| Compound | Space group | System | Functional | Remark | Result |
|---|---|---|---|---|---|
| Bi2Sb2Se3Te3 | - | 2D slab | HSE06@PBE | doubtful | valence band maximum below the vacuum level 5.90 eV |
| ZrGeTe4 | #36 | Ge_Zr× center, supercell of 36 atoms | DFT-r2SCAN | - | average outward relaxation of the first-neighbor shell around the defect 0.006 Å; maximum host-atom displacement Δr_max 0.542 Å |
| 3R-copper indium oxide(11-20) | - | film thickness 5.0 Å | DFT-PBE | - | valence band maximum below the vacuum level 4.67 eV |
| TiNbO4 | Cmmm | (010) surface, 10.2 Å film | DFT-PBE | - | γ_surf 0.46 J/m^2 |
| magnesium phosphide | #224 | - | DFT-PBEsol | - | electron effective mass 0.30 m_0 |
| hexagonal zinc sulfide(10-10) | - | film thickness 9.8 Å | WC | doubtful: it includes the strain energy of another functional's geometry | γ_surf 0.46 J/m^2 |
| Al4PAsSb2(010) | #8 | film thickness 4.1 Å | DFT-HSE06 | - | calculated smallest direct gap 2.605 eV |
| MgSn4GeO6 | #25 | N_O center (next to 2 Mg), 1 out of 12 | DFT-r2SCAN | - | calculated E_LUMO − E_HOMO 0.000 eV |